| formula | method | remark | rate per path of hopping in the second easiest direction (25 °C) [s⁻¹] | rate per path of hopping in the second easiest direction (100 °C) [s⁻¹] | rate per path of hopping in the second easiest direction (250 °C) [s⁻¹] | rate per path of hopping in the second easiest direction (400 °C) [s⁻¹] |
|---|---|---|---|---|---|---|
| isolated Ir adatom on clean β-Mo$_{2}$N(001) | transition-state theory on r²SCAN+rVV10 with rev-vdW-DF2's prefactor | this method missed its lab check on barriers; a lower route may have been missed; a lower site may have been missed; the adatom is metastable, as it's lower once it enters or rearranges the surface; the slab's magnetism may be an artefact | 2.9e-12 | 1.5e-07 | 0.037 | 35 |
| lone Ge adatom on the bare (010) face of NiSi (space group No. 62 in the Pnma setting, b shortest) | transition-state theory on rev-vdW-DF2 with r²SCAN+rVV10's prefactor | the same calculation in r2SCAN+rVV10 missed its lab check on barriers; probably depends on the cell's size; the thin slab distorts; the surface is metastable, as it has a lower form | 0.035 | 23 | 39000 | 2.4e+06 |
| single Si atom adsorbed on clean InAs(110) | transition-state theory on PBEsol with r²SCAN+rVV10's prefactor | the same calculation in r2SCAN+rVV10 missed its lab check on barriers; the adatom is metastable, as it's lower once it enters or rearranges the surface | 0.00075 | 1.4 | 7500 | 890000 |
| a single Ag adatom on bare GaAs(110) | transition-state theory on rev-vdW-DF2 with r²SCAN+rVV10's prefactor | the same calculation in r2SCAN+rVV10 missed its lab check on barriers | 0.083 | 37 | 39000 | 1.9e+06 |